Compound & Space group & System & Functional & Remark & Result \\
\hline
CaLaP2Pd5 & P4/mmm, #123 & Sr dopant on a La site (Sr_La), substitution level 1/4 & r²SCAN+SOC & - & near-Fermi-level density of states (DOS, window half-width ≈ 0.4 eV) 0.262 states/eV per atom \\
SnTe2 (tin ditelluride) & Pa-3, #205 & - & vdW-DF3-opt2 & doubtful & near-Fermi-level density of states (DOS, window half-width ≈ 0.4 eV) 0.581 states/eV per atom \\
AsIn2La5 & I4/mcm, #140 & neutral La-site vacancy (V_La) (14-fold site), 32-atom supercell, referenced to the pure elements & MACE-MPA-0 (machine-learned potential) & - & formation enthalpy 1.85 eV \\
CGa3N3Si & Pm, #6 & neutral N-on-Ga antisite (N_Ga) (site 1 of 3), supercell size: 32 atoms & MS-B86bl & - & calculated largest gap near E_F 0.753 eV; calculated HOMO-LUMO gap 0.753 eV \\